Computed values

- SiC [F-43m], N on C's site at the Si core of the 30° Shockley partial, Burgers vector 1/6⟨112⟩, line along ⟨110⟩, glide plane (111), core structure: glide set, with its core atoms paired along the line, one defect per 12.3 Å of line: r²SCAN distance from N to its nearest atom (in the bulk, charge +1) 1.91 Å, Löwdin charge of N (in the bulk, charge +1) -0.86 e